Within HSE06, a Si dangling bond (backed by two Si and one O) with added H near the interface of Al-doped HfO2/SiO2 on Si(001) (0.6 Å into the Si from interface 1, the upper (001) face of Si against SiO2) (remark: one site in one model; a lower structure may be missing; this method missed its lab check) is found to have an energy gained on binding H from an interstitial site 6.5 Å deep in the Si (positive if bound), with E$_{F}$ at the Si valence-band maximum of 1.91 eV, a BE vs. interstitial H at depth 6.5 Å in Si (E$_{F}$ at Si midgap, positive = bound) of 2.77 eV and a binding energy relative to interstitial H at a depth of 6.5 Å in the Si (positive if bound) with the Fermi level at the Si conduction band minimum of 2.64 eV.